Calculated properties

Formula & Symmetry & Theory & Average volume per atom [A^3/atom] \\
\hline
LiCr2O4 & Pmn21 & r2SCAN+U & 9.5 \\